Computed values

Task: estimate the HSE result for YMnC2 [Cmcm] (spins 90° spiral).
Answer: near-Fermi-level density of states (DOS, window half-width ≈ 0.4 eV) 0.198 states/eV per atom and highest spin moment of any atom 2.206 Bohr magnetons

Q: What does r²SCAN give for Hf5CrMn6 [Immm] (remark: doubtful)?
A: The near-Fermi-level density of states (DOS, window half-width ≈ 0.4 eV) is 0.789 states/eV per atom, the spin polarization ratio near the Fermi energy is -26.48 % and the highest spin moment of any atom is 3.597 Bohr magnetons.

Task: estimate the r²SCAN result for Nb3Si5C8 [P3m1] (at 4 GPa).
Answer: near-Fermi-level density of states (DOS, window half-width ≈ 0.4 eV) 0.325 states/eV per atom

Task: estimate the LDA result for NbMoSeTe3 [P-6m2].
Answer: near-Fermi-level density of states (DOS, window half-width ≈ 0.4 eV) 0.541 states/eV per atom

Task: estimate the r2SCAN+rVV10 result for Mg3Y2Lu2Co2 [Pm].
Answer: near-Fermi-level density of states (DOS, window half-width ≈ 0.4 eV) 0.819 states/eV per atom

Task: estimate the r²SCAN result for Fe6Pt5Ni [Immm] (+2% biaxial strain in the (100) plane, other dimensions held).
Answer: near-Fermi-level density of states (DOS, window half-width ≈ 0.4 eV) 0.648 states/eV per atom, spin polarization ratio near the Fermi energy -56.46 %, highest spin moment of any atom 3.299 Bohr magnetons, ΔE vs. the undeformed cell 14.63 meV/atom and direction-averaged in-plane stress σip (positive for tension) 8.266 GPa

Q: What does GAM give for HfNb2MoS8 [Imm2]?
A: The near-Fermi-level density of states (DOS, window half-width ≈ 0.4 eV) is 0.637 states/eV per atom.

Q: What does HSE give for Zr4In2AlGa [Cmmm] (-2% biaxial strain parallel to (001)) (remark: doubtful: the average over energy may be far from the value at the Fermi level itself, and can even change the other way)?
A: The near-Fermi-level density of states (DOS, window half-width ≈ 0.4 eV) is 0.514 states/eV per atom.

Q: What does GGA-PBEsol give for V6AlSn [P-3]?
A: The near-Fermi-level density of states (DOS, window half-width ≈ 0.4 eV) is 1.301 states/eV per atom, the largest normal-mode wavenumber at the simulation cell's Brillouin-zone center is 381.8 cm⁻¹ and the total energy with respect to the Pm-3-ordered phase is -15.86 meV/atom.

Q: What does r²SCAN give for Sr4Ni3PdIn4 [Pm]?
A: The near-Fermi-level density of states (DOS, window half-width ≈ 0.4 eV) is 0.612 states/eV per atom.

Task: estimate the rVV10 result for NbSTe [Cm] (pressurized to 6 GPa) (remark: doubtful: the average over energy may be far from the value at the Fermi level itself, and can even change the other way).
Answer: near-Fermi-level density of states (DOS, window half-width ≈ 0.4 eV) 0.725 states/eV per atom

Q: What does rev-vdW-DF2 give for Si7C6Ge [R3m] (pressurized to 3 GPa) (remark: doubtful: the average over energy may be far from the value at the Fermi level itself, and can even change the other way)?
A: The near-Fermi-level density of states (DOS, window half-width ≈ 0.4 eV) is 0.126 states/eV per atom.